First-principles data

Li$_2$SrHfGe$_2$ (#189), -3.6% strain along the [11$\bar{2}$0] axis, no transverse cell relaxation | PBE | computed VBM–CBM gap 0.00 eV
Co$_2$TiRuSi$_8$ (#25) | AM05 | computed VBM–CBM gap 0.00 eV